Computed values

A Bi_Ti center in K2NiF4-type TiSr2O4 was studied in r2SCAN, against HSE06's band edges, where its donor transition level below the conduction band minimum equals 0.75 eV and its deepest defect transition level, from the nearer of the VBM and CBM equals 0.75 eV.

Within DFT (r2SCAN), the (10-12) surface of LuSc2N3 (space group P-3m1) is found to have an IP of 3.48 eV.

Ti15ZrSr8Ba8O48 (space group I4mm, #107) was studied in r2SCANh, where its calculated E_g (with SOC) equals 3.14 eV, its volumetric mass density equals 5.62 g/cm3 and its energy relative to competing phases equals 8 meV atom⁻¹.

Within DFT (r2SCAN), BeZnS2 (space group R3m, #160) (remark: no self-trapped carrier was found) is found to have an energy gain upon hole self-trapping of 0.00 eV.

The (10-1) face of PdP2 (space group C2/c, #15) was studied in DFT (r2SCAN), where its surface energy equals 1.29 J/m².

Within DFT (r2SCAN), Sr3Ni2In3 (space group C2/m) is found to have an E_form of -0.38 eV/atom.

Zr8Cr8CuAg7S32 (space group Fmm2, #42) was studied in DFT (r2SCAN), where its incompressibility equals 80 GPa.

Within DFT (r2SCAN), the (010) face of V3Tm2Ge4 (space group Pnma, #62) (remark: on (010), N next to Tm and V, H to V) is found to have a dissociation barrier of adsorbed NH3 (r2SCAN) of 0.83 eV and a r2SCAN transition-state energy for NH3 dissociation of -0.385 eV.